PET-MAD-S 1.6 (machine-learned potential) gives alpha-CaGe₂ (+1% isotropic strain within the (0001) plane) an energy relative to the unstrained cell of 1.717 meV/atom and a mean in-plane stress, positive in tension of 1.167 GPa.
CHGNet 0.3.0 (machine-learned potential) gives L12 Fe3Pt [Pm-3m] (+1% biaxial strain in the (001) plane) an energy relative to the unstrained cell of 0.230 meV/atom and a mean in-plane stress, positive in tension of 0.167 GPa.
PET-OMat-S (machine-learned potential) gives WPt₃ [I4/mmm, No. 139] (under biaxial strain of -2.25% in the (001) plane, other dimensions fixed) an energy relative to the unstrained cell of 33.45 meV/atom and a mean in-plane stress, positive in tension of -16.28 GPa.
PET-OMAD-S (machine-learned potential) predicts that Ta4WTi2C7 [Cm] (-1.6% biaxial strain in the (001) plane) has an energy relative to the unstrained cell of 8.723 meV/atom and a mean in-plane stress, positive in tension of -8.437 GPa.